Formula; Space group; System; Theory; Remark; Result; experiment
Re₂S₄Se₂Ti; P3m1; -; r2SCAN+D3(BJ); -; "lattice parameter along the a axis 3.334 Å; lattice constant c 18.70 Å; density 6.517 g/cm^3; average distance from each atom to its closest neighbor 2.439 Å; smallest first-neighbour distance of selenium 2.524 Å; distance from selenium to the furthest atom in its first coordination sphere 2.528 Å"; -
AgInSTe; I2₁2₁2₁; -; PBEsol+D3(BJ); -; cell volume per atom 27 Å^3/atom; -
PdAlSn; P4mm; at 4 GPa; vdW-DF-cx; -; computed band-gap energy 0.0 eV; -
Ti-Mo compound TiMo₈; I4/mmm; -; HSE06; -; computed band-gap energy 0.0 eV; -
PbFe4As10O22; P-1; +0.5% biaxial strain in the (001) plane; r²SCAN; not the ground state; maximum spin magnetic moment on a single atom 4.084 μB; -
Mg₂O₆SiZr; R3; -; HSE06; -; cell volume per atom 10 Å^3/atom; -
C₂SiTi; P6₃mc; +1.5% [112̄0] uniaxial strain; r²SCAN; -; average transverse strain -0.350 %; -
Ga4AlN2As3; R3m; +1% biaxial strain in the (0001) plane; PBEsol; -; cell volume per atom 18 Å^3/atom; -
Be₃SeTe₂; Cc; -; HSE03; -; computed band-gap energy 2.6 eV; -
CaGeAs2; I-42d; -; MACE-MPA-0 (machine-learned potential); -; "C11 106.6 GPa; C12 51.14 GPa; C13 33.22 GPa; C33 36.30 GPa; C44 12.44 GPa"; -
Cl₆IP; P4̄2₁m; at a pressure of 8 GPa; SevenNet-l3i5+D3(BJ) (machine-learned potential); -; cell volume per atom 22 Å^3/atom; -
Zr-Pd-In compound ZrPd₅In; P4/mmm; -; LDA; doubtful: it includes the strain energy of another functional's geometry; formation enthalpy -0.6 eV per atom; -
C₁₆H₁₆N₂Se₄; P1̄; in the C₁₆H₁₆N₂S₄ lattice; rVV10; doubtful; reciprocal of the direction-averaged inverse hole effective mass 4.665 mₑ; -
HfMo₃Se₂Te₆; P3m1; -; LDA; doubtful: it includes the strain energy of another functional's geometry; formation enthalpy -0.5 eV per atom; -
Cu₂LuO₂ScSe₂; P4mm; -; SevenNet-0+D3(BJ) (machine-learned potential); -; cell volume per atom 15 Å^3/atom; -
indium gallium aluminum antimonide InGaAlSb₃; Cm; +3% [001] uniaxial strain; SevenNet-0 (machine-learned potential); -; softest optical mode frequency at q = 0 (negative if unstable) 48.29 1/cm; -
scandium hafnium phosphide ScHfP₂; R3̄m; -; LDA; -; formation enthalpy -1.5 eV per atom; -
cesium rhodium nickel sulfide Cs₂Rh₂NiS₄; Cmme; -; HSE06; -; "lattice parameter along the a axis 9.958 Å; b-axis length 15.17 Å; lattice constant c 6.123 Å; density 4.730 g/cm^3; average distance from each atom to its closest neighbor 2.504 Å; smallest first-neighbour distance of cesium 3.397 Å"; -
Nb-Ru-Al compound NbRu₄Al₃; Cmmm; +0.8% isotropic strain within the (100) plane; HISS; -; cell volume per atom 14 Å^3/atom; -
C40 vanadium disilicide; -; +2% [0001] uniaxial strain; PET-OMat-S (machine-learned potential); -; "energy relative to the unstrained structure 5.688 meV per atom; uniaxial normal stress (compression negative) 6.957 GPa"; -
Sc-Zr-In compound ScZr₄In; Cmmm; -; HSE06; -; near-Fermi-level density of states (DOS, window half-width ≈ 0.2 eV) 0.618 states/eV per atom; -
InAl2As3; Cm; Cm order; HSE06; -; formation enthalpy -0.5 eV per atom; -
Co-Ag-Al compound Co₃AgAl₄; P3m1; -; HSE06; -; computed band-gap energy 0.0 eV; -
potassium chromium oxide K₃CrO₈; I4̄2m; -; LDA+U; -; maximum spin magnetic moment on a single atom 1.224 μB; -
BiGaIn₃P₃; Cm; -; revTPSS; doubtful: it includes the strain energy of another functional's geometry; formation enthalpy 0.0 eV per atom; -
C₂CrHf₄Te; P6̄m2; in the Hf₄AlC₂Te lattice; PBEsol+DMFT; -; "max. long-lived d moment (PM state) 3.874 μB; maximum instantaneous local moment of a d shell 4.056 μB"; -
NbAs; I41md; -; rev-vdW-DF2; -; "G_H 87.48 GPa; aggregate Young's modulus Y (VRH) 222.2 GPa; C11 265.6 GPa; C12 137.4 GPa; C13 110.5 GPa; C33 215.8 GPa"; -
Li2ThBi2; P-3m1; at 2 GPa; r²SCAN; -; cell volume per atom 27 Å^3/atom; -
Ca₃CuN₂O; P4/mmm; +2% [001] uniaxial strain; r²SCAN; -; cell volume per atom 15 Å^3/atom; -
PdF2-type nickel difluoride; Pa3̄; magnetic configuration: parallel; WC; -; maximum spin magnetic moment on a single atom 1.705 μB; NiF2 (rutile, P42/mnm): ordered moment = 2 μB (for Ni)
Hf-Ru-Co compound Hf₃RuCo₂; P3̄m1; -; PET-OMat-S (machine-learned potential); without LO-TO splitting; highest optical phonon frequency at Γ 173 1/cm; -
As₂BaGeSr; P2₁; +1.5% isotropic strain within the (001) plane; HSE06; -; computed lowest direct bandgap 1.278 eV; -